DFT results

Sb replacing Au (Sb(Au)) in L10 AuCu (on 1 of 16 sublattice sites) was studied in DFT-r2SCAN, where its average distance from the dopant site to its 12 nearest neighbors equals 2.802 Å and its ΔV/V (per-atom volumes) equals 1.195 %.